DFT results

Calculations on monoclinic Ni-Ir-Pt compound Ni₂IrPt₂ (C2/m, monoclinic) with r2SCAN+rVV10 yield a computed bandgap of 0.00 eV. With HSE06 hybrid DFT, we obtain for orthorhombic Cs₂TlCdGaSe₄ (P2₁2₁2₁, orthorhombic) a computed bandgap of 2.73 eV. Calculations on rhombohedral rubidium palladium telluride RbPd₂Te₃ (R3̄m, rhombohedral) with HSE06 hybrid DFT yield a computed bandgap of 0.56 eV. With r2SCAN meta-GGA, we obtain for tetragonal hafnium niobium nitride Hf₄NbN₅ (I4/m, tetragonal) a computed bandgap of 0.00 eV. With HSE06 hybrid DFT, we obtain for TlCuZn2As2S6 (I-42m) a computed bandgap of 2.07 eV. Calculations on orthorhombic ScZr₂Ir₂AgSnSb₂ (Imm2, orthorhombic) (start: r²SCAN) with GW (G₀W₀@r2SCAN) yield a computed bandgap of 1.14 eV. Calculations on monoclinic rubidium cobalt manganese oxide RbCoMnO₄ (P2₁/m, monoclinic) with r2SCAN+U yield a computed bandgap of 2.27 eV. With r2SCAN meta-GGA, we obtain for hexagonal manganese cobalt arsenide MnCo₆As₄ (P6̄m2, hexagonal) a computed bandgap of 0.00 eV. Calculations on LiCuBeSiS4 (I-4) with HSE06 hybrid DFT yield a computed bandgap of 3.52 eV. With r2SCANh, we obtain for Cd2GaNbO6 (P21/c) a computed bandgap of 4.04 eV. Calculations on orthorhombic calcium palladium phosphide Ca₃PdP₂ (Pnma, orthorhombic) with HSE06 hybrid DFT yield a computed bandgap of 0.71 eV. With r2SCAN meta-GGA, we obtain for tetragonal Na-Mg-Tl compound NaMgTl (P4/nmm, tetragonal) a computed bandgap of 0.00 eV.